Simulation summary

r2SCAN+rVV10 predicts that acetylacetone (enol) adsorbed on bare Pt(111) (coverage 0.94 per nm², intact) has a total Bader charge summed over the adsorbate atoms, net of nuclear charge of -0.04 e and a ΔΦ of -1.11 eV.
DD-RSH-CAM predicts that O-site C in C-type Y$_2$O$_3$ has a shortest C–O separation, defect charge +4 of 1.29 angstrom, a C displacement from the ideal lattice site, charge state +4 of 2.22 angstrom, a shortest C–O separation, defect charge +2 of 1.33 angstrom, a C displacement from the ideal lattice site, charge state +2 of 1.23 angstrom, a shortest C–Y separation, defect charge 0 of 2.33 angstrom and a C displacement from the ideal lattice site, charge state 0 of 0.18 angstrom.
PBEsol predicts that TiN (Fm-3m, #225) (fully relaxed (001)[110] shear deformation) (remark: not checked against measurements) has an engineering shear strain at peak shear stress of 28 %.
r2SCAN+rVV10 predicts that the reaction Hf(hfac)* + F* + Hhfac(g) → Hf(hfac)2* + HF(g) at the added Hf atom (originally bonded to 6 F) on HfF$_4$(100) plus one HfF$_4$ unit (in-plane supercell area: 1.52 nm2) (remark: not checked against measurements) has an energy change on ligand uptake of -0.63 eV.
optB88-vdW//rev-vdW-DF2 gives the reaction Ir(MeCp)(chd)(g) + 41/3 O2(g) → Ir(s) + 12 CO2(g) + 25/6 H2(g) + 10/3 H2O(g) (chd: 1,3-cyclohexadiene) (remark: this method missed its lab check, putting depositions too far uphill) a ΔE$_{elec}$ of reaction of -56.31 eV, a free energy change of the reaction at 200 °C, 1 bar of each gas of -59.36 eV, a free energy change of the reaction at 300 °C, 1 bar of each gas of -59.91 eV and a free energy change of the reaction at 400 °C, 1 bar of each gas of -60.49 eV.
HSE06-D3(BJ)//r2SCAN+rVV10 predicts that the reaction O-H* + AlMe2(OiPr) → O-AlMe2* + iPrOH (AlMe2(OiPr) = isopropoxodimethylaluminium) on Cu2O(100) with 5.6 bridging OH per nm² (a model of copper's native oxide) (1.43 nm² cell) (remark: r2SCAN+rVV10 missed its lab check on barriers; includes a rearrangement of the surface) has an energy barrier with respect to the adsorbed state of 0.49 eV.
transition-state theory on r2SCAN+rVV10 predicts that the reaction SiH3(NiPr2) → SiH2(NiPr2)* + H* (SiH3(NiPr2) = (diisopropylamino)silane) at a full inhibitor layer of (dimethylamino)trimethylsilane (bound by SiMe3(NMe2) → SiC5H14N* + ½ H2; 2.0 per nm²) on clean molybdenum (110) surface (1.54 nm² surface unit cell, gas-phase pressure of 10 Pa) (remark: not checked against measurements; an upper limit; its electronic state is in doubt; other bonds change too; the inhibitors move aside, over an unknown barrier; with estimated vibrations) has a log10 of the site-normalised net rate (s⁻¹) at 150 °C, parallel reactions not considered of 4.3, a log10 of the site-normalised net rate (s⁻¹) at 250 °C, parallel reactions not considered of 4.3 and a log10 of the site-normalised net rate (s⁻¹) at 350 °C, parallel reactions not considered of 4.3.
harmonic transition-state theory on r2SCAN+rVV10//rev-vdW-DF2 predicts that the reaction SiCH2CHCH2* → CH2CHCH2* + Si* on Co/Si-terminated CoSi(100) (remark: the same calculation in rev-vdW-DF2 missed its lab check on barriers; the slab's lower magnetic state isn't used) has a log10 k$_f$(200 °C) in s⁻¹ of 4.5, a log10 k$_f$(300 °C) in s⁻¹ of 5.9, a log10 k$_f$(400 °C) in s⁻¹ of 6.9 and a log10 of the reverse rate constant in s⁻¹ at 300 °C, per site at unit coverages of 5.7.
PBEsol + non-self-consistent spin-orbit coupling on rescaled r2SCAN geometries gives a free-standing 0.72 nm thick (0001) film of TaN (P-6m2) (5 atomic layers, both faces Ta-terminated, with 6.7 O atoms/nm² adsorbed in an ordered layer on the top face, 300 K, current along [11-20]) (remark: not checked against measurements; a slightly lower magnetic state may exist) a width-normalized ballistic conductance of 7.45 G₀/nm, a ballistic conductance normalised to cross-sectional area of 0.804 ×10¹⁵ S/m², a (G$_{bal}$/A)/(G$_{bal}$/A)_bulk of 42.3 and a ratio of electrical conductivity to that of the bulk for a common constant relaxation time of 41.5.
RPBE//rev-vdW-DF2 gives the reaction CH3CHCH2* → CH3CHCH* + H* on Si-terminated C49-TiSi2(021) (axes a < c < b) (remark: not checked against measurements) a Δ$_r$E for separately adsorbed species of -0.12 eV.
PBEsol gives Al-site Co in β-NiAl (remark: not checked against measurements) a change in defect formation energy at -1.5% volumetric strain under hydrostatic deformation of -49 meV, a change in defect formation energy at +1.5% volumetric strain under hydrostatic deformation of 47 meV, an E$_f$(ε) − E$_f$(0) for biaxial strain ε = -2% in the (001) plane of -98 meV, an E$_f$(ε) − E$_f$(0) for biaxial strain ε = +2% in the (001) plane of -1 meV, a ΔE$_f$ at -1% strain under uniaxial stress along [100] of -11 meV and a ΔE$_f$ at +1% strain under uniaxial stress along [100] of 2 meV.
PBEsol + Boltzmann transport predicts that cubic NbC (remark: the same calculation in r2SCAN missed its lab check; the mean free path is too short for Boltzmann transport to be reliable) has an intrinsic (phonon-limited) resistivity ρ at 295 K of 17.9 uOhm cm, an intrinsic (phonon-limited) resistivity ρ at 373 K of 23.8 uOhm cm and an intrinsic (phonon-limited) resistivity ρ at 673 K of 45.2 uOhm cm.
ωB97M-V//ωB97X-D3(BJ) predicts that the gas-phase dissociation YCp3⁺ → YCp2⁺ + Cp (remark: not checked against measurements) has a ΔE$_{diss}$(0 K) of 1.67 eV.
ωB97M-V//r2SCAN+rVV10 predicts that the reaction Hf(NMe2)4 → HfC8H24N4(H)* (in which the surface's O-H bond parts, with what it took from the surface in brackets; Hf(NMe2)4 = tetrakis(dimethylamido)hafnium) at a full inhibitor layer of ethanol (bound by EtOH + OH* → C2H5O* + H2O; 5.9 per nm²), less one molecule per cell, on amorphous HfO$_2$ with 6.7 OH/nm² (1.19 nm² periodic slab model) (remark: not checked against measurements; a product has no bond to the surface, and might desorb; one patch of a glass that a learned potential made) has a reaction energy before product desorption, relative to the separated reactants of -0.27 eV.
DD-r2SCAN gives O-site F in InGaZnO$_4$ (P2/m, #10) (ordered cation sublattice, most stable configuration taken separately for each charge state) (remark: not checked against measurements) a relaxation volume (charge state +1, electron reservoir at the VBM) of 3.7 Å^3, a V$_{rel}$ (q = +1, E$_F$ = CBM) of 7.4 Å^3, a slope of defect formation energy vs. (001) biaxial tensile strain, charge state +1, Fermi level at VBM of 38 meV/% and a strain sensitivity of the charged-state formation energy at the VBM, q = +1, uniaxial tensile stress along [100], signed per unit tensile strain of 3 meV/%.
r2SCAN+rVV10 gives the reaction GeCl2(g) + H* → GeHCl2* (insertion in a surface bond) at a surface Ge atom next to Ge on (2×1) phase of H-capped Si(001) (computational cell spanning 2.36 nm^2) (remark: not checked against measurements) a ΔE‡ relative to the adsorbed reactants of 1.13 eV, a relative energy of the TS (separated reactants = 0) of 0.47 eV, an activation energy of the backward reaction of 1.62 eV and an overall activation energy (maximum energy increase from any state to any later state) of 1.13 eV.